compound; symmetry; case; functional; remark; result
ScZrSi; P4/nmm; -; MACE-MPA-0 (machine-learned potential); -; mean atomic volume 19.9 A^3/atom
Sc₅As₄S; I4/m; (110) surface plane, slab thickness = 12.0 Å; PET-OMat-S (machine-learned potential); -; surface formation energy 1.06 J/m²
scheelite-type potassium perruthenate; -; (001) surface plane, slab thickness = 12.6 Å; HSE06; -; E_vac − E_VBM 6.48 eV
In₃Ga₂Sb₅; I-4m2; -; LDA; doubtful: it includes the strain energy of another functional's geometry; formation energy per atom -0.10 eV atom⁻¹
Pd₄Cu; Fmmm; -; PBEsol; -; bulk modulus 197 GPa
orthorhombic PdSe2; Pbca; Hf substituting for Pd, 1 in 8; HSE06; -; computed energy separation between the highest filled and lowest empty states 0.000 eV
Ti₃Pd₅; P4/mmm; tin dopant on a palladium site (SnPd) (next to 2 Pd and 8 Ti), site fraction 1/20; HISS; -; mean density of states in a window of roughly ±0.4 eV centred on EF 0.393 states/eV per atom
Cd₂Zn₃Se₅; I-4m2; (100) surface plane, slab thickness = 8.2 Å; Stillinger-Weber (force field); -; surface formation energy 0.86 J/m²
ZrTa₂NbN₄; P4mm; -; HSE06; doubtful: it includes the strain energy of another functional's geometry; formation energy per atom -1.18 eV atom⁻¹
LaAs₅; P2₁/m; lead dopant on an arsenic site (PbAs) (5-fold site), site fraction 1/30; r2SCAN; -; "lattice parameter a 4.946 Å; b lattice parameter 10.45 Å; c lattice constant 6.030 Å; mean dopant–neighbour distance over the 2 closest atoms 2.751 Å; lattice volume change on a per-atom basis 1.200 %"
ScVO₄ (scandium vanadate); Cmcm; hafnium dopant on a vanadium site (Hf_V), site fraction 1/6; HSE06; -; energy of substitution 1.60 eV
Ba₃SrTa₂O₉; P-3m1; rhenium dopant on a tantalum site (ReTa), site fraction 1/4; r2SCAN; -; "lattice parameter a 5.950 Å; c lattice constant 7.524 Å; mean dopant–neighbour distance over the 6 closest atoms 1.982 Å; lattice volume change on a per-atom basis -1.022 %"